## SiH(NMe2)3 adsorbed on bare α-quartz SiO2(0001), closed by siloxane bridges, coverage 0.70 per nm², intact
HSE06-D3//r²SCAN+rVV10 results
remark: not checked against measurements
ΔE$_{ads}$ (negative means binding): -0.64 eV

## a-In-Zn-O (cation ratio In:Zn = 2:1), In atom (bonded to 5 O; 3.66 Å from the defect) at interstitial H (charge -1; as H on metal; nearest metals In at 1.8 Å, In at 1.9 Å, Zn at 2.9 Å, In at 3.0 Å and Zn at 3.4 Å)
LAK on r²SCAN geometries results
remark: such values missed their lab check, which had only other elements; a learned potential made the glass; usually not the lowest form at this charge
¹¹⁵In C_Q: 243 MHz